Crystal	Space group	System	Method	Remark	μ_Ti in the PAW sphere at defect charge state q = +1 [μB]
ZnMgSe2	P-4m2, No. 115	interstitial titanium (Ti(i)), ordered alloy	r²SCAN+rVV10	the spin is unsure; a lower state may be missing	1.98